Computed values

HSE06 on r2SCAN geometries run on low-density amorphous InGaZnO4 (5.24 g/cm³), In atom (bonded to 5 O; 3.85 Å from the defect) at an O vacancy holding two H (charge +2; as one H on metal and a hydroxyl; the missing O was bonded to 2 In and 2 Zn; nearest metals Zn at 1.9 Å, Zn at 2.0 Å, In at 2.3 Å, In at 2.7 Å and Ga at 3.5 Å) (remark: such values missed their lab check, which had only other elements; a learned potential made the glass; the sign means little, as η is near 1) finished: ¹¹⁵In NMR quadrupolar coupling parameter C_Q = 257 MHz